Calculated properties

According to ωB97M-V//ωB97X-D3(BJ), gaseous Al(iPr)Cl2 (name: dichloro(isopropyl)aluminium) has a Al 3p share of the extra electron's orbital in the relaxed anion of 42 %, a Al 3s share of the extra electron's orbital in the relaxed anion of 26 %, a Cl 3p share of the extra electron's orbital in the relaxed anion of 12 %, a C 2p share of the extra electron's orbital in the relaxed anion of 7 %, a share of the extra electron's orbital in the relaxed anion that lies outside the free atoms' occupied shells of 9 % and a root-mean-square radius of the extra electron's orbital in the relaxed anion of 2.1 Å.
According to ωB97M-V//ωB97X-D3(BJ), gaseous AlMe3 (name: trimethylaluminium (TMA)) (remark: the ion is at best metastable) has a Al 3p share of the extra electron's orbital in the relaxed anion of 49 %, a Al 3s share of the extra electron's orbital in the relaxed anion of 14 %, a H 1s share of the extra electron's orbital in the relaxed anion of 9 %, a C 2s share of the extra electron's orbital in the relaxed anion of 4 %, a share of the extra electron's orbital in the relaxed anion that lies outside the free atoms' occupied shells of 20 % and a root-mean-square radius of the extra electron's orbital in the relaxed anion of 2.7 Å.